DFT (PBEsol) run on Pt₇Ni₅ (space group Pmm2, no. 25) finished: ΔHf = -0.04 eV/atom